Calculated properties

WTiSi4 (F222, No. 22), Zr_{Ti} defect, 1 out of 6; AM05 (remark: doubtful: it includes the strain energy of another functional's geometry); substitution energy: 0.47 eV
HfSiO4(110) surface (I41/amd, No. 141), 9.3 Å slab; DFT-PBEsol; calculated band gap: 4.49 eV [expt.: bulk HfSiO4 (amorphous): band gap = 6.0 eV]
Ni3Pd3GeSi2 (P3, No. 143), As_{Si} defect (next to 3 Ni and 6 Pd), 1 out of 6; AM05; density of states within about 0.4 eV of the Fermi level: 0.264 states/eV per atom
Cu3InO2(100) surface (P2, No. 3), 9.1 Å slab; DFT (LDA); work function: 4.26 eV
BiIn2Ni6Sb (Pmm2, No. 25); DFT-PBEsol; density of states within about 0.4 eV of the Fermi level: 0.585 states/eV per atom
CuPt-type AlInP2, P_{In}⁰ defect, supercell size: 28 atoms; PBEsol0; calculated gap between filled and empty levels: 1.644 eV
fcc Co(111) surface, 12.0 Å slab; PW91; density of states within about 0.2 eV of the Fermi level: 0.919 states/eV per atom; spin polarisation near the Fermi level: -66.52 %; largest spin moment on one atom: 1.727 μB
PtZrS2Se2, Cl_{Se} defect (next to 1 Pt and 2 Zr) in a sheet, dopant: Cl, 25%; DFT-PBEsol (remark: doubtful); work function: 5.83 eV
diamond-cubic Ge (Fd-3m), (110) surface, 6.1 Å film, hydrogen-capped; DFT-r2SCAN; electron affinity: 3.18 eV
Sn3S2Se4 (R3), sheet, 1 layer; DFT (LDA) (remark: doubtful); ionization potential: 6.59 eV
aurostibite (AuSb2), (001) surface plane, 6.8 Å slab; r2SCAN+D4 (remark: doubtful: the cells may differ in a second way, such as a distortion that only some of them made, so their differences needn't come from the stated change); density of states within about 0.2 eV of the Fermi level: 0.613 states/eV per atom
Bi3Sr4 (I-43d, No. 220); DFT-PBE (remark: doubtful); density of states within about 0.4 eV of the Fermi level: 0.561 states/eV per atom